Ge-O bond breaking by acid hydrolysis (H₃O⁺, aqueous) in the Ge(OH)₃-OGe(OH)₃ cluster model of GeO₂, 3 added explicit waters, c(etchant) = 1 mol/L, along the associative path; r2SCAN-D4/SMD//B3LYP-D4 (remark: this method missed its lab check; probably too high, as the hydronium must stay beside the bond); Gibbs energy ΔG of the post-reactive complex relative to the reactants at infinite separation (25 °C) 25.7 kJ mol⁻¹